DFT results

compound  case  method  remark  φ (uncoated substrate) [eV]
bare (100)-oriented copper surface  ordered monolayer of the thiol C6H6S (R-SH → RS* + ½ H2, R = phenyl), molecular coverage 3.94 nm⁻², 2 per periodic cell  r2SCAN+rVV10 on rev-vdW-DF2 geometries  not checked against measurements  4.67